Computed values

| crystal | space group | system | method | remark | result |
|---|---|---|---|---|---|
| C40 tantalum disilicide | P6$_2$22, no. 180 | single-crystalline, (0001) top surface, I ∥ [11$\bar{2}$0], specularity parameter p = 0 at all surfaces | r2SCAN + a Boltzmann size-effect model | not checked against measurements; its bulk resistivity comes from a calculation that missed its lab check | resistivity of a 5 nm wide square wire at 295 K 64.7 μΩ·cm; resistivity of a 10 nm wide square wire at 295 K 51.5 μΩ·cm; resistivity of a 20 nm wide square wire at 295 K 44.4 μΩ·cm |
| orthorhombic Ti$_3$B$_4$ | Immm, no. 71 | single-crystalline, (100) top surface, I ∥ [010], specularity parameter p = 0 at all surfaces | r2SCAN + a Boltzmann size-effect model | not checked against measurements; its bulk resistivity comes from a calculation that missed its lab check | resistivity of a 5 nm wide square wire at 295 K 60.4 μΩ·cm; resistivity of a 10 nm wide square wire at 295 K 38.5 μΩ·cm; resistivity of a 20 nm wide square wire at 295 K 27.2 μΩ·cm |
| cubic OsAl | Pm$\bar{3}$m, no. 221 | single-crystalline, (110) top surface, I ∥ [001], specularity parameter p = 0 at all surfaces | r2SCAN + a Boltzmann size-effect model | not checked against measurements; its bulk resistivity comes from a calculation that missed its lab check | resistivity of a 5 nm wide square wire at 295 K 13.9 μΩ·cm; resistivity of a 10 nm wide square wire at 295 K 10.1 μΩ·cm; resistivity of a 20 nm wide square wire at 295 K 8.24 μΩ·cm |
| tetragonal Pt$_5$AgSi | P4/mmm, no. 123 | monocrystalline with (101) top facet, current flow in the plane of that facet and normal to [010], zero surface specularity | r2SCAN + a Boltzmann size-effect model | not checked against measurements; its bulk resistivity comes from a calculation that missed its lab check | resistivity of a 5 nm wide square wire at 295 K 30.7 μΩ·cm; resistivity of a 10 nm wide square wire at 295 K 22.8 μΩ·cm; resistivity of a 20 nm wide square wire at 295 K 18.6 μΩ·cm |
| cubic PdAl$_2$ | Fm$\bar{3}$m, no. 225 | monocrystalline with (111) top facet, current flow in the plane of that facet and normal to [10$\bar{1}$], zero surface specularity | r2SCAN + a Boltzmann size-effect model | not checked against measurements; its bulk resistivity comes from a calculation that missed its lab check | resistivity of a 5 nm wide square wire at 295 K 21.2 μΩ·cm; resistivity of a 10 nm wide square wire at 295 K 13.6 μΩ·cm; resistivity of a 20 nm wide square wire at 295 K 9.78 μΩ·cm |
| L21 Ni$_2$ZrAl | - | monocrystalline with (110) top facet, current flow in the plane of that facet and normal to [1$\bar{1}$0], zero surface specularity | RPBE + a Boltzmann size-effect model | not checked against measurements; its bulk resistivity comes from a calculation that missed its lab check; the lattice has imaginary phonons at 295 K in one or more functionals | resistivity of a 5 nm wide square wire at 295 K 69.0 μΩ·cm; resistivity of a 10 nm wide square wire at 295 K 64.2 μΩ·cm; resistivity of a 20 nm wide square wire at 295 K 61.7 μΩ·cm |
| YCu2Si2 | I4/mmm | (100) top surface, current along [010], single crystal with fully diffuse surfaces | r2SCAN + a Boltzmann size-effect model | not checked against measurements; its bulk resistivity comes from a calculation that missed its lab check | resistivity of a 5 nm wide square wire at 295 K 48.9 μΩ·cm; resistivity of a 10 nm wide square wire at 295 K 29.1 μΩ·cm; resistivity of a 20 nm wide square wire at 295 K 19.1 μΩ·cm |
| SrAu5 | P6/mmm | (10-11) top surface, current along [-12-10], single crystal with fully diffuse surfaces | r2SCAN + a Boltzmann size-effect model | not checked against measurements; its bulk resistivity comes from a calculation that missed its lab check | resistivity of a 5 nm wide square wire at 295 K 55.0 μΩ·cm; resistivity of a 10 nm wide square wire at 295 K 39.5 μΩ·cm; resistivity of a 20 nm wide square wire at 295 K 31.3 μΩ·cm |
| ZrP | Fm-3m | (111) top surface, current along [10-1], single crystal with fully diffuse surfaces | r2SCAN + a Boltzmann size-effect model | not checked against measurements; its bulk resistivity comes from a calculation that missed its lab check | resistivity of a 5 nm wide square wire at 295 K 47.5 μΩ·cm; resistivity of a 10 nm wide square wire at 295 K 37.1 μΩ·cm; resistivity of a 20 nm wide square wire at 295 K 32.2 μΩ·cm |
| orthorhombic LuSi (lutetium monosilicide) | Cmcm, no. 63 | single-crystalline, (101) top surface, I ∥ [10$\bar{1}$], specularity parameter p = 0 at all surfaces | r2SCAN + a Boltzmann size-effect model | not checked against measurements; its bulk resistivity comes from a calculation that missed its lab check | resistivity of a 5 nm wide square wire at 295 K 91.0 μΩ·cm; resistivity of a 10 nm wide square wire at 295 K 62.3 μΩ·cm; resistivity of a 20 nm wide square wire at 295 K 47.3 μΩ·cm |
| orthorhombic ScGe (scandium monogermanide) | Cmcm, no. 63 | monocrystalline with (010) top facet, current flow in the plane of that facet and normal to [001], zero surface specularity | r2SCAN + a Boltzmann size-effect model | not checked against measurements; its bulk resistivity comes from a calculation that missed its lab check | resistivity of a 5 nm wide square wire at 295 K 200 μΩ·cm; resistivity of a 10 nm wide square wire at 295 K 129 μΩ·cm; resistivity of a 20 nm wide square wire at 295 K 94.3 μΩ·cm |
| cubic MgNi$_2$Sn | Fm$\bar{3}$m, no. 225 | single-crystalline, (111) top surface, I ∥ [10$\bar{1}$], specularity parameter p = 0 at all surfaces | r2SCAN + a Boltzmann size-effect model | not checked against measurements; its bulk resistivity comes from a calculation that missed its lab check | resistivity of a 5 nm wide square wire at 295 K 27.0 μΩ·cm; resistivity of a 10 nm wide square wire at 295 K 18.0 μΩ·cm; resistivity of a 20 nm wide square wire at 295 K 13.2 μΩ·cm |
| TiNi2Cu | Pmmn | (100) top surface, current in that plane and perpendicular to [001], single crystal with fully diffuse surfaces, with the a axis shorter than b | r2SCAN + a Boltzmann size-effect model | not checked against measurements; its bulk resistivity comes from a calculation that missed its lab check | resistivity of a 5 nm wide square wire at 295 K 34.8 μΩ·cm; resistivity of a 10 nm wide square wire at 295 K 23.4 μΩ·cm; resistivity of a 20 nm wide square wire at 295 K 17.7 μΩ·cm |
| In | I4/mmm | (110) top surface, current along [1-11], single crystal with fully diffuse surfaces | r2SCAN + a Boltzmann size-effect model | not checked against measurements | resistivity of a 5 nm wide square wire at 295 K 25.5 μΩ·cm; resistivity of a 10 nm wide square wire at 295 K 17.3 μΩ·cm; resistivity of a 20 nm wide square wire at 295 K 13.4 μΩ·cm |
| tetragonal Cu$_2$As | P4/nmm, no. 129 | single-crystalline, (111) top surface, I ∥ [1$\bar{1}$0], specularity parameter p = 0 at all surfaces | r2SCAN + a Boltzmann size-effect model | not checked against measurements; its bulk resistivity comes from a calculation that missed its lab check | resistivity of a 5 nm wide square wire at 295 K 29.3 μΩ·cm; resistivity of a 10 nm wide square wire at 295 K 20.5 μΩ·cm; resistivity of a 20 nm wide square wire at 295 K 16.1 μΩ·cm |
| cubic LiPdIn$_2$ | Fm$\bar{3}$m, no. 225 | monocrystalline with (111) top facet, current flow in the plane of that facet and normal to [10$\bar{1}$], zero surface specularity | r2SCAN + a Boltzmann size-effect model | not checked against measurements; its bulk resistivity comes from a calculation that missed its lab check | resistivity of a 5 nm wide square wire at 295 K 34.3 μΩ·cm; resistivity of a 10 nm wide square wire at 295 K 21.9 μΩ·cm; resistivity of a 20 nm wide square wire at 295 K 15.6 μΩ·cm |
| Ga | Cmcm | (001) top surface, current in that plane and perpendicular to [100], single crystal with fully diffuse surfaces | r2SCAN + a Boltzmann size-effect model | not checked against measurements; the lattice has imaginary phonons at 295 K in one or more functionals | resistivity of a 5 nm wide square wire at 295 K 29.2 μΩ·cm; resistivity of a 10 nm wide square wire at 295 K 19.3 μΩ·cm; resistivity of a 20 nm wide square wire at 295 K 14.4 μΩ·cm |
| Ta$_3$AlC$_2$ MAX phase | - | monocrystalline with (10$\bar{1}$1) top facet, current flow in the plane of that facet and normal to [$\bar{1}$2$\bar{1}$0], zero surface specularity | r2SCAN + a Boltzmann size-effect model | not checked against measurements; its bulk resistivity comes from a calculation that missed its lab check | resistivity of a 5 nm wide square wire at 295 K 217 μΩ·cm; resistivity of a 10 nm wide square wire at 295 K 127 μΩ·cm; resistivity of a 20 nm wide square wire at 295 K 81.0 μΩ·cm |
| α-molybdenum disilicide | - | single-crystalline, (110) top surface, I ∥ [1$\bar{1}$1], specularity parameter p = 0 at all surfaces | r2SCAN + a Boltzmann size-effect model | not checked against measurements; its bulk resistivity comes from a calculation that missed its lab check | resistivity of a 5 nm wide square wire at 295 K 133 μΩ·cm; resistivity of a 10 nm wide square wire at 295 K 72.5 μΩ·cm; resistivity of a 20 nm wide square wire at 295 K 42.2 μΩ·cm |
| LuRh3B2 | P6/mmm | averaged over orientations, single crystal with fully diffuse surfaces | RPBE + a Boltzmann size-effect model | not checked against measurements; its bulk resistivity comes from a calculation that missed its lab check | resistivity of a 5 nm wide square wire at 295 K 130 μΩ·cm; resistivity of a 10 nm wide square wire at 295 K 98.8 μΩ·cm; resistivity of a 20 nm wide square wire at 295 K 83.2 μΩ·cm; resistivity of a 50 nm wide square wire at 295 K 74.4 μΩ·cm |
| L21 Pd$_2$ScAl | - | monocrystalline with (111) top facet, current flow in the plane of that facet and normal to [10$\bar{1}$], zero surface specularity | r2SCAN + a Boltzmann size-effect model | not checked against measurements; its bulk resistivity comes from a calculation that missed its lab check; the lattice has imaginary phonons at 295 K in one or more functionals | resistivity of a 5 nm wide square wire at 295 K 43.3 μΩ·cm; resistivity of a 10 nm wide square wire at 295 K 31.8 μΩ·cm; resistivity of a 20 nm wide square wire at 295 K 26.1 μΩ·cm |
| hexagonal CaPd$_5$ | P6/mmm, no. 191 | single-crystalline, (0001) top surface, I ∥ [11$\bar{2}$0], specularity parameter p = 0 at all surfaces | r2SCAN + a Boltzmann size-effect model | not checked against measurements; its bulk resistivity comes from a calculation that missed its lab check | resistivity of a 5 nm wide square wire at 295 K 43.0 μΩ·cm; resistivity of a 10 nm wide square wire at 295 K 32.4 μΩ·cm; resistivity of a 20 nm wide square wire at 295 K 26.9 μΩ·cm |
| half-Heusler MgNiBi | - | monocrystalline with (001) top facet, current flow in the plane of that facet and normal to [110], zero surface specularity | r2SCAN + a Boltzmann size-effect model | not checked against measurements; its bulk resistivity comes from a calculation that missed its lab check | resistivity of a 5 nm wide square wire at 295 K 33.7 μΩ·cm; resistivity of a 10 nm wide square wire at 295 K 21.4 μΩ·cm; resistivity of a 20 nm wide square wire at 295 K 15.3 μΩ·cm |
| LiAg2Al | Fm-3m | (001) top surface, current in that plane and perpendicular to [110], single crystal with fully diffuse surfaces | r2SCAN + a Boltzmann size-effect model | not checked against measurements; its bulk resistivity comes from a calculation that missed its lab check | resistivity of a 5 nm wide square wire at 295 K 23.1 μΩ·cm; resistivity of a 10 nm wide square wire at 295 K 13.8 μΩ·cm; resistivity of a 20 nm wide square wire at 295 K 9.09 μΩ·cm |
| tetragonal ZrNi$_2$Al$_5$ | I4/mmm, no. 139 | monocrystalline with (111) top facet, current flow in the plane of that facet and normal to [1$\bar{1}$0], zero surface specularity | r2SCAN + a Boltzmann size-effect model | not checked against measurements; its bulk resistivity comes from a calculation that missed its lab check | resistivity of a 5 nm wide square wire at 295 K 113 μΩ·cm; resistivity of a 10 nm wide square wire at 295 K 69.7 μΩ·cm; resistivity of a 20 nm wide square wire at 295 K 47.4 μΩ·cm |
| hexagonal tungsten carbide | P$\bar{6}$m2, no. 187 | single-crystalline, (10$\bar{1}$1) top surface, I ∥ [$\bar{1}$2$\bar{1}$0], specularity parameter p = 0 at all surfaces | r2SCAN + a Boltzmann size-effect model | not checked against measurements; its bulk resistivity comes from a calculation that missed its lab check | resistivity of a 5 nm wide square wire at 295 K 54.5 μΩ·cm; resistivity of a 10 nm wide square wire at 295 K 34.6 μΩ·cm; resistivity of a 20 nm wide square wire at 295 K 23.9 μΩ·cm |
| C15 Al$_2$Y | - | monocrystalline with (001) top facet, current flow in the plane of that facet and normal to [110], zero surface specularity | r2SCAN + a Boltzmann size-effect model | not checked against measurements; its bulk resistivity comes from a calculation that missed its lab check | resistivity of a 5 nm wide square wire at 295 K 60.2 μΩ·cm; resistivity of a 10 nm wide square wire at 295 K 44.8 μΩ·cm; resistivity of a 20 nm wide square wire at 295 K 36.4 μΩ·cm |
| hexagonal CaZn$_5$ | P6/mmm, no. 191 | monocrystalline with (0001) top facet, current flow in the plane of that facet and normal to [11$\bar{2}$0], zero surface specularity | r2SCAN + a Boltzmann size-effect model | not checked against measurements; its bulk resistivity comes from a calculation that missed its lab check | resistivity of a 5 nm wide square wire at 295 K 37.7 μΩ·cm; resistivity of a 10 nm wide square wire at 295 K 25.4 μΩ·cm; resistivity of a 20 nm wide square wire at 295 K 19.4 μΩ·cm |
| orthorhombic MgAlSi | Pnma, no. 62 | monocrystalline with (001) top facet, current flow in the plane of that facet and normal to [010], zero surface specularity | r2SCAN + a Boltzmann size-effect model | not checked against measurements; its bulk resistivity comes from a calculation that missed its lab check | resistivity of a 5 nm wide square wire at 295 K 139 μΩ·cm; resistivity of a 10 nm wide square wire at 295 K 87.6 μΩ·cm; resistivity of a 20 nm wide square wire at 295 K 61.3 μΩ·cm |
| niobium tin carbide MAX phase | - | single-crystalline, (10$\bar{1}$1) top surface, I ∥ [$\bar{1}$2$\bar{1}$0], specularity parameter p = 0 at all surfaces | r2SCAN + a Boltzmann size-effect model | not checked against measurements; its bulk resistivity comes from a calculation that missed its lab check | resistivity of a 5 nm wide square wire at 295 K 31.1 μΩ·cm; resistivity of a 10 nm wide square wire at 295 K 22.2 μΩ·cm; resistivity of a 20 nm wide square wire at 295 K 17.9 μΩ·cm |
| tetragonal pentamolybdenum trisilicide | I4/mcm, no. 140 | monocrystalline with (111) top facet, current flow in the plane of that facet and normal to [10$\bar{1}$], zero surface specularity | r2SCAN + a Boltzmann size-effect model | not checked against measurements; its bulk resistivity comes from a calculation that missed its lab check | resistivity of a 5 nm wide square wire at 295 K 74.2 μΩ·cm; resistivity of a 10 nm wide square wire at 295 K 56.7 μΩ·cm; resistivity of a 20 nm wide square wire at 295 K 48.3 μΩ·cm |
| cubic Li$_2$IrIn | F$\bar{4}$3m, no. 216 | single-crystalline, (001) top surface, I ∥ [110], specularity parameter p = 0 at all surfaces | r2SCAN + a Boltzmann size-effect model | not checked against measurements; its bulk resistivity comes from a calculation that missed its lab check | resistivity of a 5 nm wide square wire at 295 K 28.3 μΩ·cm; resistivity of a 10 nm wide square wire at 295 K 18.2 μΩ·cm; resistivity of a 20 nm wide square wire at 295 K 12.8 μΩ·cm |